Q: What does HSE06 ΔSCF on r²SCAN geometries give for a Zn atom (neighbours O at 1.98, 2.12, 2.14 and 2.20 Å; H at 1.64 Å; nearest metal Zn at 2.69 Å; 1.64 Å from the defect) at an O vacancy holding one H (charge -1; as H on metal; the missing O was bonded to 1 In, 1 Ga and 2 Zn; nearest metals Zn at 1.9 Å, Zn at 2.1 Å, In at 2.7 Å, Ga at 2.7 Å and Zn at 3.1 Å) in amorphous InGaZnO4 (remark: not checked against measurements; a learned potential made the glass; metals trap two of the electrons, and in HSE06 such forms are almost never as stable as charge +1; without the cell's charged background, about 0.2 eV higher per unit of positive charge)?
A: The core-level Zn 2p binding-energy shift (relative to its element's mean in the defect-free film) is -0.01 eV.

Q: What does r²SCAN ΔSCF give for the Na-vacancy pair (Na_Zn–v_O) in wurtzite zinc oxide (charge +1, atom: Zn with 3 O at 1.88 to 1.89 Å, 2.5 Å from the defect) (remark: such values missed their lab check, which had only other elements)?
A: The core-level Zn 2p binding-energy shift (relative to the perfect crystal) is 1.42 eV, the initial-state part of the Zn 2p shift (relative to the perfect crystal) is 1.69 eV and the final-state (screening) part of the Zn 2p shift (relative to the perfect crystal) is -0.27 eV.

Q: What does HSE06 ΔSCF on r²SCAN geometries give for a Zn atom (neighbours O at 1.92, 1.98, 2.01 and 2.03 Å; nearest metal Ga at 3.00 Å; 2.03 Å from the defect) at an O vacancy (charge +2; the missing O was bonded to 2 In and 1 Zn; nearest metals Zn at 2.0 Å, In at 2.3 Å, In at 2.6 Å, Ga at 3.2 Å and Zn at 3.3 Å) in amorphous oxide with a metal composition of In:Ga:Zn = 3:1:2 (remark: not checked against measurements; a learned potential made the glass; without the cell's charged background, about 0.2 eV higher per unit of positive charge)?
A: The core-level Zn 2p binding-energy shift (relative to its element's mean in the defect-free film) is 0.59 eV.

Q: What does HSE06 ΔSCF on r²SCAN geometries give for a Zn atom (neighbours O at 1.91, 1.94, 2.03 and 2.03 Å; nearest metal Zn at 2.94 Å; 4.0 Å from the defect) at an O vacancy (charge +2; the missing O was bonded to 4 In; nearest metals In at 2.1 Å, In at 2.3 Å, In at 2.6 Å, In at 2.7 Å and Zn at 3.0 Å) in amorphous In-Zn mixed oxide with a molar In-to-Zn ratio of 1:1 (remark: not checked against measurements; a learned potential made the glass; includes a lasting rearrangement of the glass; without the cell's charged background, about 0.2 eV higher per unit of positive charge)?
A: The core-level Zn 2p binding-energy shift (relative to its element's mean in the defect-free film) is -0.05 eV.

Q: What does HSE06 ΔSCF on r²SCAN geometries give for a Zn atom (neighbours O at 1.93, 1.98, 2.00 and 2.02 Å; nearest metal In at 2.99 Å; 2.81 Å from the defect) at interstitial H (charge +1; as a hydroxyl; nearest metals Zn at 2.6 Å, In at 2.6 Å, In at 2.8 Å, Zn at 2.8 Å and Ga at 3.0 Å) in amorphous oxide with a metal composition of In:Ga:Zn = 1:1:2 (remark: not checked against measurements; a learned potential made the glass; without the cell's charged background, about 0.2 eV higher per unit of positive charge)?
A: The core-level Zn 2p binding-energy shift (relative to its element's mean in the defect-free film) is 0.14 eV.

Q: What does HSE06 ΔSCF on r²SCAN geometries give for the metal atom (of those within 4 Å) whose 1s level changes most at interstitial H (charge +1) in amorphous In-Ga-Zn oxide (In:Ga:Zn = 1:1:4) (remark: not checked against measurements; a learned potential made the glass; without the cell's charged background, about 0.2 eV higher per unit of positive charge; some sites include a lasting rearrangement of the glass)?
A: The core-level Zn 2p binding-energy shift (relative to its element's mean in the defect-free film, mean over 8 sites where that is Zn) is 0.09 eV, the core-level Zn 2p binding-energy shift (relative to its element's mean in the defect-free film, lowest of 8 sites where that is Zn) is -0.56 eV and the core-level Zn 2p binding-energy shift (relative to its element's mean in the defect-free film, highest of 8 sites where that is Zn) is 0.86 eV.

Q: What does LAK ΔSCF on r²SCAN geometries give for a Zn atom (neighbours O at 1.93, 1.94 and 2.02 Å; H at 1.56 Å; nearest metal Zn at 2.75 Å; 1.56 Å from the defect) at an O vacancy holding one H (charge -1; as H on metal; the missing O was bonded to 3 In and 1 Zn; nearest metals In at 1.8 Å, In at 2.0 Å, Zn at 2.1 Å, In at 3.2 Å and In at 3.4 Å) in amorphous In-Zn mixed oxide with a molar In-to-Zn ratio of 2:1 (remark: not checked against measurements; a learned potential made the glass; it may ionize in a larger cell; metals trap two of the electrons, and in HSE06 such forms are almost never as stable as charge +1; includes a lasting rearrangement of the glass; without the cell's charged background, about 0.2 eV higher per unit of positive charge)?
A: The core-level Zn 2p binding-energy shift (relative to its element's mean in the defect-free film) is 0.29 eV.

Task: estimate the r²SCAN ΔSCF result for a Zn atom (neighbours O at 1.98, 2.01 and 2.02 Å; H at 1.69 Å; nearest metal Zn at 2.79 Å; 1.68 Å from the defect) at an O vacancy holding one H (charge -1; as H on metal; the missing O was bonded to 4 Zn; nearest metals Zn at 1.8 Å, Zn at 1.9 Å, Zn at 2.1 Å, Zn at 2.7 Å and Zn at 3.1 Å) in amorphous In-Zn oxide (In:Zn = 1:5) (remark: not checked against measurements; a learned potential made the glass; it may ionize in a larger cell; metals trap two of the electrons, and in HSE06 such forms are almost never as stable as charge +1; without the cell's charged background, about 0.2 eV higher per unit of positive charge).
Answer: core-level Zn 2p binding-energy shift (relative to its element's mean in the defect-free film) 0.65 eV

Task: estimate the r²SCAN ΔSCF on HSE06 geometries result for a Zn atom (bonded to 4 O at 1.96 to 2.08 Å; 4.4 Å from the defect's centre; 4.1 Å into the amorphous InGaZnO4 from the interface) at a Ga vacancy with added H (charge +1; spin moment 1 μB; 2.8 Å into the amorphous InGaZnO4 from the interface) in a stack of a-SiO₂/a-InGaZnO₄ stack (remark: atoms' shifts narrowly missed their lab check; one small model of the interface; the mean of any spin-split line; includes a wider rearrangement of the stack).
Answer: core-level Zn 2p binding-energy shift (relative to the same atom without the defect) 0.21 eV

Q: What does LAK ΔSCF on r²SCAN geometries give for a Zn atom (with a share of the trapped electrons; neighbours O at 2.00, 2.01 and 2.06 Å; nearest metal Ga at 2.56 Å; 1.79 Å from the defect) at an O vacancy (charge 0; the missing O was bonded to 1 Ga and 3 Zn; nearest metals Zn at 1.5 Å, Ga at 1.7 Å, Zn at 1.8 Å, Zn at 2.5 Å and Ga at 3.3 Å) in amorphous Ga-Zn mixed oxide with a molar Ga-to-Zn ratio of 1:1 (remark: not checked against measurements; a learned potential made the glass)?
A: The core-level Zn 2p binding-energy shift (relative to its element's mean in the defect-free film) is 0.30 eV.

Task: estimate the r²SCAN ΔSCF result for a Zn atom (neighbours O at 1.92, 1.94 and 2.22 Å; H at 1.62 Å; nearest metal Ga at 3.29 Å; 1.62 Å from the defect) at interstitial H (charge -1; as H on metal; nearest metals Zn at 1.6 Å, Ga at 1.8 Å, In at 3.0 Å, In at 3.2 Å and Zn at 3.3 Å) in amorphous oxide with a metal composition of In:Ga:Zn = 2:1:1 (remark: not checked against measurements; a learned potential made the glass; usually not the lowest form at this charge; without the cell's charged background, about 0.2 eV higher per unit of positive charge).
Answer: core-level Zn 2p binding-energy shift (relative to its element's mean in the defect-free film) -0.09 eV

Task: estimate the r²SCAN ΔSCF result for a Zn atom (with a share of the trapped electrons; neighbours O at 2.00, 2.00 and 2.18 Å; nearest metal Zn at 2.41 Å; 2.6 Å from the defect) at interstitial H (charge -1; as a hydroxyl; nearest metals Zn at 2.5 Å, Zn at 2.5 Å, Zn at 2.6 Å, Zn at 2.6 Å and Zn at 3.1 Å) in amorphous Ga-Zn mixed oxide with a molar Ga-to-Zn ratio of 1:5 (remark: not checked against measurements; a learned potential made the glass; metals trap two of the electrons, and in HSE06 such forms are almost never as stable as charge +1; includes a lasting rearrangement of the glass; without the cell's charged background, about 0.2 eV higher per unit of positive charge).
Answer: core-level Zn 2p binding-energy shift (relative to its element's mean in the defect-free film) -0.30 eV

Task: estimate the LAK ΔSCF on r²SCAN geometries result for a Zn atom (neighbours O at 1.93, 1.97, 2.04 and 2.04 Å; nearest metal Zn at 2.97 Å; 3.81 Å from the defect) at an O vacancy (charge +2; the missing O was bonded to 2 Ga and 1 Zn; nearest metals Zn at 2.1 Å, Ga at 2.3 Å, Ga at 2.8 Å, Zn at 3.1 Å and In at 3.1 Å) in amorphous oxide with a metal composition of In:Ga:Zn = 2:1:2 (remark: not checked against measurements; a learned potential made the glass; without the cell's charged background, about 0.2 eV higher per unit of positive charge).
Answer: core-level Zn 2p binding-energy shift (relative to its element's mean in the defect-free film) -0.19 eV

Q: What does HSE06 ΔSCF on r²SCAN geometries give for a Zn atom (neighbours O at 1.89, 1.96, 1.99 and 2.03 Å; nearest metal Zn at 2.94 Å) in amorphous oxide with a metal composition of In:Ga:Zn = 4:2:3 (pristine structure from quench run 6) (remark: not checked against measurements; a learned potential made the glass)?
A: The core-level Zn 2p binding-energy shift (relative to its element's mean in the defect-free film) is -0.31 eV.

Q: What does r²SCAN ΔSCF on HSE06 geometries give for a Zn atom (bonded to 5 O at 1.92 to 2.23 Å; 0.3 Å into the amorphous InGaZnO4 from the interface) in a stack of a-HfO₂/a-InGaZnO₄ stack (remark: atoms' shifts narrowly missed their lab check; one small model of the interface)?
A: The core-level Zn 2p binding-energy shift (relative to the mean line inside the amorphous InGaZnO4) is -0.39 eV.

Task: estimate the LAK ΔSCF on r²SCAN geometries result for a Zn atom (neighbours O at 1.85, 1.88 and 1.91 Å; nearest metal Zn at 3.04 Å; 2.62 Å from the defect) at an O vacancy (charge +2; the missing O was bonded to 1 Ga and 3 Zn; nearest metals Ga at 2.1 Å, Zn at 2.4 Å, Zn at 2.4 Å, Zn at 2.6 Å and Zn at 2.9 Å) in amorphous oxide with a metal composition of In:Ga:Zn = 1:3:6 (remark: not checked against measurements; a learned potential made the glass; includes a lasting rearrangement of the glass; without the cell's charged background, about 0.2 eV higher per unit of positive charge).
Answer: core-level Zn 2p binding-energy shift (relative to its element's mean in the defect-free film) 0.42 eV

Q: What does r²SCAN ΔSCF give for a Zn atom (neighbours O at 2.02, 2.02, 2.08, 2.13 and 2.37 Å; nearest metal Ga at 2.81 Å) in amorphous oxide with a metal composition of In:Ga:Zn = 1:3:2 (pristine structure from quench run 5) (remark: not checked against measurements; a learned potential made the glass)?
A: The core-level Zn 2p binding-energy shift (relative to its element's mean in the defect-free film) is 0.35 eV.

Q: What does r²SCAN ΔSCF give for a Zn atom (with a share of the trapped electrons; neighbours O at 1.90, 1.93 and 2.05 Å; nearest metal In at 2.64 Å; 4.1 Å from the defect) at interstitial H (charge -1; as a hydroxyl; nearest metals Zn at 2.1 Å, In at 2.4 Å, Zn at 2.5 Å, Zn at 2.6 Å and Zn at 2.9 Å) in amorphous oxide with a metal composition of In:Ga:Zn = 5:1:6 (remark: not checked against measurements; a learned potential made the glass; the structure isn't a minimum in HSE06; it may ionize in a larger cell; metals trap two of the electrons, and in HSE06 such forms are almost never as stable as charge +1; includes a lasting rearrangement of the glass; without the cell's charged background, about 0.2 eV higher per unit of positive charge)?
A: The core-level Zn 2p binding-energy shift (relative to its element's mean in the defect-free film) is -0.31 eV.